{"compound": "MnCo5Ga2", "space_group": "P4/mmm", "method": "DFT-r2SCAN", "remark": "60% if the elements aren't told apart", "share of the equilibrium shape on its main form of face [%]": 42}
{"compound": "Y4Sb3Se", "space_group": "Cmmm, #65", "method": "DFT-PBEsol", "remark": "100% if the elements aren't told apart", "share of the equilibrium shape on its main form of face [%]": 68}
{"compound": "SrLaMgTaO6", "space_group": "P21, #4", "method": "DFT-r2SCAN", "share of the equilibrium shape on its main form of face [%]": 17, "flatness of the equilibrium shape": 1.04}
{"compound": "Sr3LaO4", "space_group": "C2/m, #12", "method": "DFT-r2SCAN", "remark": "45% if the elements aren't told apart", "share of the equilibrium shape on its main form of face [%]": 35}
{"compound": "GeNbTe6", "space_group": "Pm, #6", "method": "r²SCAN+rVV10", "remark": "with most of the surface rearranged", "share of the equilibrium shape on its main form of face [%]": 25}
{"compound": "Ta3Te2", "space_group": "I4/mmm, #139", "method": "DFT-r2SCAN", "share of the equilibrium shape on its main form of face [%]": 84, "flatness of the equilibrium shape": 11.597, "elongation of the equilibrium shape": 1}
{"compound": "PbLa4Se3", "space_group": "I4/mmm, #139", "method": "r²SCAN+rVV10", "remark": "96% if the elements aren't told apart", "share of the equilibrium shape on its main form of face [%]": 65}
{"compound": "La4MgTi3O12", "space_group": "P-1, #2", "method": "DFT-r2SCAN", "remark": "58% if the elements aren't told apart", "share of the equilibrium shape on its main form of face [%]": 15}
{"compound": "Ni5Pt6", "space_group": "P1, #1", "method": "DFT-r2SCAN", "remark": "74% if the elements aren't told apart", "share of the equilibrium shape on its main form of face [%]": 19}
{"compound": "Sc2TaN3", "space_group": "Pnma, #62", "method": "r²SCAN+rVV10", "remark": "94% if the elements aren't told apart", "share of the equilibrium shape on its main form of face [%]": 58}
{"compound": "Y2TiN3", "space_group": "Immm, #71", "method": "DFT-r2SCAN", "remark": "96% if the elements aren't told apart", "share of the equilibrium shape on its main form of face [%]": 62}
{"compound": "La8SnBi5", "space_group": "I-4, #82", "method": "DFT-r2SCAN", "remark": "29% if the elements aren't told apart", "share of the equilibrium shape on its main form of face [%]": 15}
{"compound": "Ir2OsTe8", "space_group": "P-1, #2", "method": "r²SCAN+rVV10", "remark": "33% if the elements aren't told apart", "share of the equilibrium shape on its main form of face [%]": 12}
{"compound": "Dy3AsSe2", "space_group": "Immm", "method": "r²SCAN+rVV10", "remark": "90% if the elements aren't told apart", "share of the equilibrium shape on its main form of face [%]": 56}
{"compound": "SbAsS3", "space_group": "Pnma, #62", "method": "r²SCAN+rVV10", "share of the equilibrium shape on its main form of face [%]": 47, "flatness of the equilibrium shape": 1.24}
{"compound": "GdPaAs2", "space_group": "P4/mmm, #123", "method": "DFT-r2SCAN", "remark": "100% if the elements aren't told apart", "share of the equilibrium shape on its main form of face [%]": 67}
{"compound": "TiNb6Mo3", "space_group": "C2/m, #12", "method": "DFT-r2SCAN", "remark": "67% if the elements aren't told apart", "share of the equilibrium shape on its main form of face [%]": 24}
{"compound": "Ta5W11", "space_group": "Pm, #6", "method": "r²SCAN+rVV10", "remark": "64% if the elements aren't told apart", "share of the equilibrium shape on its main form of face [%]": 21}
{"compound": "Ru7IrO16", "space_group": "Immm, #71", "method": "DFT-r2SCAN", "remark": "52% if the elements aren't told apart", "share of the equilibrium shape on its main form of face [%]": 45}
{"compound": "Rb3Se5", "space_group": "P1, #1", "method": "r²SCAN+rVV10", "share of the equilibrium shape on its main form of face [%]": 22}
{"compound": "TiTa8", "space_group": "I4/mmm", "method": "r²SCAN+rVV10", "remark": "56% if the elements aren't told apart", "share of the equilibrium shape on its main form of face [%]": 33}
{"compound": "Cu3Al", "space_group": "Pmmn", "method": "DFT-r2SCAN", "remark": "41% if the elements aren't told apart", "share of the equilibrium shape on its main form of face [%]": 29}
{"compound": "FeCo4Al", "space_group": "C2/m, #12", "method": "r²SCAN+rVV10", "remark": "72% if the elements aren't told apart", "share of the equilibrium shape on its main form of face [%]": 26}
{"compound": "Co3Pt7", "space_group": "C2/m, #12", "method": "DFT-r2SCAN", "remark": "74% if the elements aren't told apart", "share of the equilibrium shape on its main form of face [%]": 41}
{"compound": "Zr2CdIn", "space_group": "Cmmm, #65", "method": "DFT-r2SCAN", "remark": "58% if the elements aren't told apart", "share of the equilibrium shape on its main form of face [%]": 30.4}
{"compound": "In2BiTe", "space_group": "I41/amd, #141", "method": "r²SCAN+rVV10", "remark": "60% if the elements aren't told apart", "share of the equilibrium shape on its main form of face [%]": 31}
{"compound": "Sc4HfN5", "space_group": "Immm", "method": "DFT-r2SCAN", "remark": "100% if the elements aren't told apart", "share of the equilibrium shape on its main form of face [%]": 67}
{"compound": "SmHfF7", "space_group": "P21, #4", "method": "DFT-r2SCAN", "remark": "with most of the surface rearranged", "share of the equilibrium shape on its main form of face [%]": 43, "flatness of the equilibrium shape": 1.51}
{"compound": "CdZn2S3", "space_group": "Cc", "method": "r²SCAN+rVV10", "share of the equilibrium shape on its main form of face [%]": 33, "sphericity of the equilibrium shape": 0.90}
{"compound": "La6Ge2AsTe3", "space_group": "C2/m, #12", "method": "r²SCAN+rVV10", "remark": "99% if the elements aren't told apart", "share of the equilibrium shape on its main form of face [%]": 66}